Calculated properties

Crystal	Symmetry	Case	Method	Remark	Result
zinc-blende InP	F-43m	In on P's site, charge -1, spin 1/2, about Cs symmetry, nucleus: In with 4 P at 2.55 to 2.56 Å, 6.51 Å from the atom with the most spin, mean of 2 alike	r2SCAN on HSE06 geometries	the isotropic part lacks core polarization; in a test radical the isotropic part was over 25% off the all-electron value	isotropic part of the ¹¹⁵In hyperfine interaction 72.9 MHz; ¹¹⁵In anisotropic HF coupling A$_{aniso}$ (A∥ = A$_{iso}$ + 2A_aniso) 7.02 MHz
hexagonal NbSi$_2$	P6$_2$22	suspended (10$\bar{1}$1)-oriented film, 0.78 nm in thickness,, 20 atomic layers, both faces Si-terminated and cut 0.67 Å above the next Si layer	r²SCAN	partly reconstructed from the ideal cut	g(E$_F$), electronic density of states per atom at the Fermi level 0.255 states/(eV atom)
CH$_3$CHCHC* on Al/Ru-terminated RuAl(110)	-	-	r2SCAN+rVV10//rev-vdW-DF2	the same calculation in rev-vdW-DF2 missed its lab check; the slab's lower magnetic state isn't used	E$_f$ (vs. CH$_4$(g), H$_2$(g)) 3.42 eV
InGaZnO4	P2/m	Li on Zn's site next to Zn on Ga's site, Ga and Zn ordered in rows, charge -1, spin 1/2, about C1 symmetry, nucleus: Zn with 4 O at 1.97 to 1.99 Å, 1.97 Å from the atom with the most spin	DD-PBE0 on HSE06 geometries	the isotropic part lacks core polarization	⁶⁷Zn isotropic hyperfine interaction A$_{iso}$ -18.8 MHz; b(⁶⁷Zn) (hyperfine convention A∥ = a + 2b) -1.08 MHz
vacuum-separated HfO$_2$ (010) slab containing 6 cation planes and constructed from the antipolar orthorhombic structure (space group Pbca)	-	indexed on a 10.0 × 5.2 × 5.0 Å cell, with 2 HF taken up on each face per 50 Å² cell	r2SCAN+rVV10	not checked against measurements; sensitive to the arrangement of H; the k-mesh can miss a band edge	ionisation energy (mean of both faces) 7.70 eV; electron affinity referenced to the mean vacuum level of the two surfaces 2.91 eV; calculated band gap (counting any surface states) 4.8 eV
Si vacancy with added H near the interface of SiO2 on Si(001) (model 2)	-	2.7 Å into the Si from interface 1	r²SCAN	one site in one model; the same calculation in HSE06 missed its lab check	(0/-1) charge transition level above the Si VBM 0.37 eV
carbon vacancy near the interface of SiO$_2$ with the two polar faces of 4H-SiC in model 3	-	3.8 Å into the 4H-SiC from interface 1, the Si face, (0001), of 4H-SiC against SiO2, at a site bonded to 4 Si	HSE	one site in one model; this method missed its lab check; includes rebonding	optical transition level for charge -1 → -2 above E$_V$ of 4H-SiC 3.46 eV; reorganisation energy released in charge state -2 after vertical charge transition from -1 0.72 eV; optical transition level for charge -2 → -1 above E$_V$ of 4H-SiC 2.12 eV; reorganisation energy released in charge state -1 after vertical charge transition from -2 0.62 eV; configuration-coordinate difference ΔQ between the -1 and -2 charge states 2.3 amu^½ Å
H loss from SiH$_2$I$_2$* to form SiHI$_2$* and H* on the Si-terminated (111) facet of C54-type TiSi$_2$ already bearing 10.3 Cl adatoms per nm²	-	1.36 nm² cell	harmonic transition-state theory on optB88-vdW//rev-vdW-DF2	the same calculation in rev-vdW-DF2 missed its lab check on clean surfaces' barriers; the surface itself rearranges; the layer rearranges into a lower form than its reference; the layer has a lower arrangement that the search missed; counts from the reactant's rearranged layer; may include a further rebuilding of the surface; the barrier may be too low, as DFT didn't follow the whole path	200 °C forward rate constant, log10(k/s⁻¹) -4.3; 300 °C forward rate constant, log10(k/s⁻¹) -1.2; 400 °C forward rate constant, log10(k/s⁻¹) 0.9
bare, unpassivated (110) InAs	-	W atom (in F5W; bonded to 5 F, and to As of the surface) of the adsorbed product of the step WF6 → WF5* + F*, coverage 0.64 per nm²	r2SCAN ΔSCF on r2SCAN+rVV10 geometries	its lab check passed, but had no case like this; its calibration, in a metal, may not carry over; the product may have lower forms; less sure, as electrons probably drifted into a level that the hole pulls down; less sure for a transition metal in a compound	W 4f7/2 core ionization energy (relative to the vacuum level of the surface with no adsorbate, calibrated using one experimental peak) 40.01 eV
the reaction WCl6(g) + 3/2 N2H4(g) → W(s) + 3/2 N2(g) + 6 HCl(g)	-	-	RPBE//rev-vdW-DF2	this method missed its lab check, putting depositions too far uphill	ΔE$_{elec}$ of reaction 0.15 eV; ΔG$_{rxn}$ (200 °C, each gas at 1 bar) -3.93 eV; ΔG$_{rxn}$ (300 °C, each gas at 1 bar) -4.63 eV; ΔG$_{rxn}$ (400 °C, each gas at 1 bar) -5.33 eV
an extra Sn atom in hydrogenated amorphous silicon, with 10% H	-	Fermi level at mid-gap	PBEsol on r2SCAN geometries	not checked against measurements; a learned potential made the glass; no lower charge was tried; this method may prefer other sites	equilibrium charge state 0.00 e
gas-phase insertion TS for SiH$_2$I$_2$ + GeH$_2$ → GeH$_3$SiHI$_2$	-	singlet path	ωB97X-D3(BJ)	-	d(Si–H) of the breaking bond 3.62 Å; Mayer bond order of the scissile silicon–hydrogen bond 0.00; Si···Ge separation in the nascent bond 2.93 Å; MBO(Si···Ge) for the bond being formed 0.28; Ge···H separation in the nascent bond 1.59 Å; MBO(Ge···H) for the bond being formed 0.94
θ-Al$_2$O$_3$	C2/m	complex of Hf substituting for Al and Si substituting for Al, charge +1, spin 1/2, on the Al site with 4 O at a mean 1.77 Å and the Al site with 6 O at a mean 1.93 Å, about Cs symmetry, nucleus: Al with 4 O at 1.76 to 1.79 Å, 2.99 Å from the atom with the most spin, mean of 2 alike	PBEsol on HSE06 geometries	this charge is never the stable one	quadrupole coupling constant C$_Q$(²⁷Al) -4.66 MHz; Voronoi spin population of the atom 0.087 electrons
amorphous mixed oxide of indium, gallium and zinc in the atomic proportions 3:2:1	-	O atom (bonded to 3 In at 2.10 to 2.23 Å), defect-free, quenched sample 6	r²SCAN	such values missed their lab check; a learned potential made the glass	C_Q (e²qQ/h) of ¹⁷O 5.63 MHz; asymmetry parameter of the nuclear quadrupole interaction 0.48
Mo3Al	Pm-3n	Au migration by the vacancy mechanism, on Mo's site, paired with a vacancy of Mo, rich limits set by the pure elements or spontaneous vacancies, ignoring other compounds	r²SCAN	this method missed its lab check; an upper bound; diffusion in real samples may be far faster	E$_a$ for diffusion, equilibrium c$_v$, Mo-rich 5.63 eV; E$_a$ for diffusion, equilibrium c$_v$, Al-rich 5.29 eV
interstitially incorporated O$_2$ molecule in amorphous indium-zinc oxide (In:Zn molar ratio of 2:1)	-	at a site beside a void where it rests at charge 0 as a triplet O2 molecule, with O bonded to Zn at 2.45 Å, and O bonded to In at 2.59 Å	HSE06 (relaxed in HSE06)	a learned potential made the glass; not checked against measurements, and a related check on crystals missed; one site in one model; includes a lasting rearrangement of the glass	(-/2-) double acceptor level below the conduction band -0.02 eV